First-principles data

Compound  Symmetry  System  Method  Result
CoAuO2(11-20) slab  R-3m, No. 166  10.0 Å thick layer  HSE12s  ionization potential 4.75 eV
NiRu4Zr5(110) slab  P4/mmm, No. 123  4.5 Å thick layer  GGA-PBEsol  surface energy 1.95 J/m²
Co3Rh3WTi  P-4m2, No. 115  neutral V_Co defect (next to 4 Co, 4 Rh and 4 W), 32-atom host supercell, chemical potentials taken from the elemental phases  r²SCAN  defect formation energy 2.13 eV
Zn5CdTe6  R3, No. 146  neutral V_Te defect (site 1 of 4), 24-atom host supercell, chemical potentials taken from the elemental phases  GGA-PBEsol  defect formation energy 2.65 eV